{"formula": "anatase HfO2", "sg": "I41/amd, #141", "xc": "GGA-PBE", "mass density [g/cm3]": 8.238, "average nearest-neighbor distance [angstrom]": 2.066, "length of lattice vector a [angstrom]": 4.005, "c-axis length [angstrom]": 10.58, "mean separation ⟨d⟩ between hafnium and its 6 closest neighbors [angstrom]": 2.090, "experimental value": "HfO2 (phase not stated): density = 10 g/cm³"}
{"formula": "FeCoNi", "sg": "Pmc21, #26", "case": "(2+2) SL", "xc": "EAM (force field)", "mean atomic volume [Å3/atom]": 11}
{"formula": "MgSn2I3Br3", "sg": "P-31m", "case": "2 + 2 superlattice", "xc": "PBEsol+D3(BJ)", "CBM effective mass [m_0]": 0.28}
{"formula": "K2PtSeS", "sg": "Pmmm, #47", "case": "(1+1) SL", "xc": "r2SCAN meta-GGA", "remark": "doubtful: it includes the strain energy of another functional's geometry", "ΔH_f [eV per atom]": -1.1}
{"formula": "ordered TiTa0.5Nb0.5CuRu", "sg": "Pmmm, #47", "case": "(1+1) SL", "xc": "WC", "theoretical electronic band gap [eV]": 0.0}
{"formula": "TaSTe", "case": "2D slab, two monolayers stacked with a 180° twist, sulfur above tellurium", "xc": "PBE+D3(BJ)", "electronic density of states near the Fermi level (within about 0.2 eV) [states/eV per atom]": 0.765, "interlayer binding energy of the bilayer [J m⁻²]": 0.424}
{"formula": "hcp Ag", "sg": "P63/mmc", "xc": "GGA-PBE", "remark": "doubtful", "orientationally averaged ρλ figure of merit [10⁻¹⁶ Ω m²]": 8.643, "basal-plane resistivity scaling figure of merit (ρ_0λ) [10⁻¹⁶ Ω m²]": 8.444}
{"formula": "Bi2Te3", "case": "2D slab, bilayer, 180° twist, Te on top of Te", "xc": "RPBE+D3", "conduction band minimum below the vacuum level [eV]": 3.6}
{"formula": "ordered Na0.5Li0.5Ta0.5Nb0.5O3", "sg": "R3, #146", "case": "(1+1) SL", "xc": "MACE-MPA-0+D3(BJ) (machine-learned potential)", "elastic constant C44 [GPa]": 60.93, "highest phonon frequency at q = 0 for the cell used in the calculation [cm^-1]": 912.1, "polycrystalline Poisson's ratio ν (Hill average)": 0.259, "longitudinal sound velocity v_l (polycrystalline) [km/s]": 5.947, "S-wave velocity of the polycrystalline material [km/s]": 3.393, "Debye characteristic temperature from elastic data [K]": 497.5}
{"formula": "BaFCl", "sg": "P4/nmm", "xc": "HSE06@PBE", "theoretical electronic band gap [eV]": 6.8}
{"formula": "ordered ZrGe0.5Si0.5O4", "sg": "I-4, #82", "xc": "MACE-MPA-0 (machine-learned potential)", "ΔH_f [eV per atom]": -2.9}
{"formula": "PtSe2", "case": "sheet, two layers, parallel, Se over Se", "xc": "r2SCAN+rVV10", "VBM depth below vacuum [eV]": 5.6}
{"formula": "MoSeTe", "case": "2D slab, two monolayers in the same orientation, tellurium above selenium", "xc": "HSE06 hybrid DFT", "remark": "doubtful", "conduction band minimum below the vacuum level [eV]": 4.6}
{"formula": "HfZrTaNbSe8", "sg": "P2/m", "case": "1 + 1 superlattice", "xc": "rev-vdW-DF2", "mean atomic volume [Å3/atom]": 23}
{"formula": "ordered Rb0.5Na0.5HO", "sg": "Pm, #6", "xc": "PBEsol+D3(BJ)", "CBM effective mass [m_0]": 0.47}
{"formula": "Pd2AsPBr2", "sg": "P21", "xc": "r2SCAN meta-GGA", "remark": "doubtful: it includes the strain energy of another functional's geometry", "ΔH_f [eV per atom]": -0.2}